Task: estimate the r2SCAN ΔSCF on r2SCAN+rVV10 geometries result for a surface Ti atom (bonded to 8 Si, and to Cl of the adsorbate; 0.1 Å above the adsorbate-free surface's top heavy atom; one of 2 alike) beside intact adsorbed WCl5 on bare (001) surface of C54-TiSi₂ (adsorbate coverage of 0.64 per nm²) (remark: its lab check passed, but had no case like this; the thin slab distorts; the surface is metastable, as it has a lower form; its calibration, in a metal, may not carry over; at best metastable, as a reacted form is lower).
Answer: core-level Ti 2p3/2 binding energy (from the Fermi level, calibrated to one measured line) 454.05 eV

Task: estimate the r2SCAN ΔSCF on r2SCAN+rVV10 geometries result for a Ti atom (in ClHOTi; bonded to O and Cl, and to 2 O of the surface) of the adsorbed product of the step (O)2TiCl2* + H2O → (O)2TiCl(OH)* + HCl (earlier: TiCl4 binds at O-H and loses Cl as HCl, then the grafted group loses Cl as HCl to another O-H) on hydroxylated anatase TiO₂(001) slab with 4.7 terminally bound OH per nm² of surface (adsorbate coverage of 0.78 per nm²) (remark: its lab check passed, but had no case like this; the real surface's full reconstruction is left out; its calibration, in a metal, may not carry over; the product may have lower forms; less sure for a transition metal in a compound).
Answer: core-level Ti 2p3/2 binding energy (from the vacuum level of the adsorbate-free surface, calibrated to one measured line) 463.04 eV